First-principles data

A nanosheet of HfPt2S6 (space group P-31m, no. 162) (2 layers) was studied in HSE06@PBE, where its theoretical band gap equals 2.23 eV.

Within PBEsol, SnSiO4 (space group C2, no. 5) is found to have a formation energy from the elements of -1.92 eV/atom.

A neutral germanium vacancy (V(Ge)) (next to 2 Ge, 2 Mo, 3 Si and 3 W) in WMoGe2Si2 (space group Amm2, no. 38) (36-atom cell) was studied in r2SCAN, where its average outward displacement of the defect's nearest neighbors equals -0.057 Å and its largest displacement of a host atom equals 0.219 Å.

Within PBE+D3(BJ), HfZrBr2Cl6 (space group P1, no. 1) is found to have a nearest-neighbor distance averaged over Br atoms of 2.551 Å.

Cd (space group Fm-3m) was studied in PBE, where its lattice constant a equals 4.513 Å, its density equals 8.124 g cm⁻³, its mean nearest-neighbour (NN) spacing equals 3.191 Å and its avg. distance from Cd to its 12 NNs equals 3.191 Å. When Cd (hcp, P63/mmc) is measured, the density is 8650 kg/m³ (293 K).

A neutral copper-on-platinum antisite (Cu(Pt)) in L11 PtCu (32-atom cell, Cu-rich) was studied in SevenNet-0 (machine-learned potential), where its formation energy equals -0.05 eV.

KCaCO3F (11-20) (space group P-6m2, no. 187) (12.7 Å film) was studied in HSE06, where its theoretical band gap equals 5.62 eV.

Within LDA, a nanosheet of 1T-platinum diselenide (2 layers) is found to have an E_vac − E_VBM of 5.03 eV.

Within r2SCAN, a neutral In vacancy in zinc-blende InAs (space group F-43m) (32-atom cell, In-rich) (remark: doubtful: it includes the strain energy of another functional's geometry) is found to have a formation energy of 4.33 eV.

Within PBEsol, VCr3B3C (010) (space group Amm2, no. 38) (7.3 Å film) (remark: doubtful) is found to have a mean nearest-neighbour (NN) spacing of 1.899 Å, a separation of the film's two opposite outermost atomic planes of 5.963 Å and a shortest nearest-neighbor distance of 1.587 Å.

InAl3As4 (010) (space group Cm, no. 8) (6.1 Å film) was studied in PBEsol, where its electron affinity (EA) equals 4.98 eV.

Within RPBE, a neutral tin-on-germanium antisite (Sn(Ge)) in GeSi3C3Sn (space group P3m1, no. 156) (32-atom cell) is found to have a density of states within about 0.4 eV of the Fermi energy of 0.148 states/eV per atom.